We ran HSE06 ΔSCF on r2SCAN+rVV10 geometries on a C atom (bonded to 3 H and C; one of 4 alike) of intact adsorbed Zr(NEtMe)4 on pristine β-Si$_3$N$_4$(0001) (coverage 0.67 × 10¹⁴ cm⁻²) (remark: its lab check passed, but had no case like this; the surface is metastable, as it has a lower form; partly dissociated, with a bond stretched by over 18%) and found that its C 1s core ionization energy (relative to the vacuum level of the surface with no adsorbate, calibrated using one experimental peak) is 290.46 eV.

We ran PBEsol ΔSCF on r2SCAN+rVV10 geometries on a C atom (in C4H12NSi; bonded to 3 H and Si) of reacted SiMe2(NMe2)2 (split into C4H12NSi (on Ta) and C2H6N (on Ta)) on bare θ-TaN(0001), ending in Ta (coverage 1.12 × 10¹⁴ cm⁻²) (remark: its lab check passed, but had no case like this; the surface is metastable, as it has a lower form; other products may be lower; the hole is probably overscreened in this small cell) and found that its C 1s binding energy (referenced to the Fermi level, calibrated to one measured line) is 284.48 eV.

When a C atom (bonded to 3 H and N; one of 8 alike) of intact adsorbed Hf(NMe2)4 on uncovered (111) face of palladium (coverage 0.95 × 10¹⁴ cm⁻²) is calculated with PBEsol ΔSCF on r2SCAN+rVV10 geometries (remark: its lab check passed, but had no case like this), the C 1s binding energy (referenced to the Fermi level, calibrated to one measured line) is 284.73 eV.

We ran PBEsol ΔSCF on r2SCAN+rVV10 geometries on a C atom (in C4F5; bonded to 2 F and C; one of 2 alike) of reacted hexafluorobutadiene (split into C4F5 (on Hf and O) and F (on Hf)) on monoclinic HfO$_2$(001) after fluorination, with 7.6 F atoms/nm² in bridge sites (coverage 0.95 × 10¹⁴ cm⁻²) (remark: its lab check passed, but had no case like this; one of several forms of this termination; the surface is metastable, as it has a lower form; other products may be lower) and found that its C 1s core ionization energy (relative to the vacuum level of the surface with no adsorbate, calibrated using one experimental peak) is 295.03 eV.

We ran RPBE ΔSCF on r2SCAN+rVV10 geometries on a C atom (bonded to H, 2 C and Hf; one of 5 alike) of intact adsorbed HfCp(NMe2)3 on NiSi(010) (clean surface, Pnma indexing, b = shortest axis) (coverage 0.44 × 10¹⁴ cm⁻²) (remark: its lab check passed, but had no case like this; the thin slab distorts; the surface is metastable, as it has a lower form; a charge-transfer final state, so the main line may lie higher) and found that its C 1s binding energy (referenced to the Fermi level, calibrated to one measured line) is 285.23 eV.

When a C atom (bonded to 3 H and Al) of intact adsorbed AlMe3 on AlN(0001) with 75% F coverage relative to the top-layer Al sites (coverage 1.00 × 10¹⁴ cm⁻²) is calculated with HSE06 ΔSCF on r2SCAN+rVV10 geometries (remark: its lab check passed, but had no case like this; the slab has an unscreened polarization field; the slab's own field lowers the top's lines by roughly 0.55 eV against the substrate's; a bond of the surface opens), the C 1s core ionization energy (relative to the vacuum level of the surface with no adsorbate, calibrated using one experimental peak) is 289.28 eV.

We ran RPBE ΔSCF on r2SCAN+rVV10 geometries on a C atom (bonded to O and Co; one of 6 alike) of gaseous dicobalt octacarbonyl (Co2(CO)8) (isolated molecule) and found that its C 1s binding energy (referenced to the vacuum level, calibrated to one measured line) is 293.48 eV and its shift in C 1s core ionisation energy relative to carbon attached to 4 H in CH$_4$ gas is 2.64 eV.

When a C atom (in a molecule with no bond to the surface; bonded to O and Co; one of 2 alike) of intact adsorbed CoCp(CO)2 on InGaZnO$_4$ (amorphous, 6.9 surface OH per nm²) (coverage 0.86 × 10¹⁴ cm⁻²) is calculated with HSE06 ΔSCF on r2SCAN+rVV10 geometries (remark: its lab check passed, but had no case like this; one small patch, and a learned potential made the glass; the surface is metastable, as it has a lower form; less sure, as electrons probably drifted into a level that the hole pulls down), the C 1s core ionization energy (relative to the vacuum level of the surface with no adsorbate, calibrated using one experimental peak) is 292.90 eV.

When a C atom (in C8H21N2Si; bonded to N and 3 C; one of 2 alike) of reacted SiH2(NHtBu)2 (split into C8H21N2Si (on Mo) and H (on Mo)) on bare Mo(110) (coverage 0.65 per nm²) is calculated with RPBE ΔSCF on r2SCAN+rVV10 geometries (remark: its lab check passed, but had no case like this; other products may be lower), the C 1s binding energy (referenced to the Fermi level, calibrated to one measured line) is 286.31 eV.

We ran r2SCAN ΔSCF on r2SCAN+rVV10 geometries on a C atom (in C9H24HfN3; bonded to 3 H and C; one of 3 alike) of the adsorbed product of the step O-H* + Hf(NEtMe)4 → O-Hf(NEtMe)3* + HNEtMe on hydroxylated wurtzite ZnO(10$\bar{1}$0) (OH_t 3.0 nm⁻², OH_br 3.0 nm⁻², H$_2$O 3.0 nm⁻²) (coverage 0.75 × 10¹⁴ cm⁻²) (remark: its lab check passed, but had no case like this; the product may have lower forms) and found that its C 1s core ionization energy (relative to the vacuum level of the surface with no adsorbate, calibrated using one experimental peak) is 289.08 eV.

We ran r2SCAN ΔSCF on r2SCAN+rVV10 geometries on a C atom (bonded to 2 H, N and C; one of 6 alike) of intact adsorbed Al(NEt2)3 on α-cristobalite SiO$_2$(101) slab with single (Q3) silanols at a coverage of 4.9 nm⁻² (coverage 0.61 × 10¹⁴ cm⁻²) (remark: its lab check passed, but had no case like this; at best metastable, as a reacted form is lower) and found that its C 1s core ionization energy (relative to the vacuum level of the surface with no adsorbate, calibrated using one experimental peak) is 290.76 eV.

When a C atom (in C8H24HfN4; bonded to 3 H and N; C-N 1.48 Å; one of 2 alike) of reacted Hf(NMe2)4 (turned into C8H24ClHfN4 (with Cl from the slab, on Ge)) on Cl-terminated Ge(100)-(2×1) (one Cl per dimer atom) (coverage 0.78 × 10¹⁴ cm⁻²) is calculated with HSE06 ΔSCF on r2SCAN+rVV10 geometries (remark: its lab check passed, but had no case like this; other products may be lower), the C 1s core ionization energy (relative to the vacuum level of the surface with no adsorbate, calibrated using one experimental peak) is 290.66 eV.

When a C atom (bonded to 3 H and C; one of 3 alike) of intact adsorbed AlEt3 on bare MgO(100) (coverage 0.71 per nm²) is calculated with PBEsol ΔSCF on r2SCAN+rVV10 geometries (remark: its lab check passed, but had no case like this), the C 1s core ionization energy (relative to the vacuum level of the surface with no adsorbate, calibrated using one experimental peak) is 288.97 eV.

We ran RPBE ΔSCF on r2SCAN+rVV10 geometries on a C atom (bonded to 3 H and N; one of 8 alike) of intact adsorbed Sn(NMe2)4 on clean (100) surface of TiN (coverage 0.86 × 10¹⁴ cm⁻²) (remark: its lab check passed, but had no case like this; at best metastable, as a reacted form is lower; the hole is probably overscreened in this small cell) and found that its C 1s binding energy (referenced to the Fermi level, calibrated to one measured line) is 286.63 eV.

When a C atom (in C4H10AlO; bonded to 3 H and C; one of 2 alike) of the adsorbed product of the step O-AlEt2* + H2O2 → O-AlEt(OEt)* + H2O (earlier: AlEt3 monomer binds at O-H and loses Et as C2H6) on hydroxyl-terminated α-Al$_2$O$_3$(0001) at a bridging OH coverage of 15.3 nm⁻² (coverage 0.73 × 10¹⁴ cm⁻²) is calculated with HSE06 ΔSCF on r2SCAN+rVV10 geometries (remark: its lab check passed, but had no case like this; the product may have lower forms), the C 1s core ionization energy (relative to the vacuum level of the surface with no adsorbate, calibrated using one experimental peak) is 288.83 eV.

When a C atom (bonded to O and 2 C; one of 2 alike) of intact adsorbed acetylacetone (enol) on clean (110) surface of In$_{0.5}$Ga$_{0.5}$As (coverage 0.69 × 10¹⁴ cm⁻²) is calculated with PBEsol ΔSCF on r2SCAN+rVV10 geometries (remark: its lab check passed, but had no case like this; the alloy is an ordered stand-in; less sure, as electrons probably drifted into a level that the hole pulls down), the C 1s core ionization energy (relative to the vacuum level of the surface with no adsorbate, calibrated using one experimental peak) is 291.61 eV.